DFT results

We ran HSE on ordered SrSe0.25Te0.75 (Cmmm, No. 65) ([100] axis strained uniaxially by -1.2%) (remark: doubtful) and found that its conduction-band effective mass is 0.35 m0.
We ran GGA-PBEsol on Cd6Mg2Se5Te3 (P3m1, No. 156) (remark: doubtful: the gap is so narrow that the bands may be inverted) and found that its conduction-band effective mass is 0.07 m0.